DFT results

- La5Pt2As (space group I4/mcm, tetragonal): DFT (r2SCAN) colour CIELAB (L*) 75, colour CIELAB (a*) 7, colour CIELAB (b*) 17, colour CIELAB (C*) 18